Computed values

At the r2SCAN level, TaCoIr₂ (I4̄m2, #119) shows a length of lattice vector a of 3.802 Å, a c of 7.739 Å, a density of 18.54 g cm⁻³ and a nearest-neighbor distance averaged over all atoms of 2.688 Å. According to r2SCAN, tetragonal perovskite barium plumbate ((100) plane strained biaxially by +1%) (remark: without LO-TO splitting) has an ω_max(Γ) of 604 1/cm.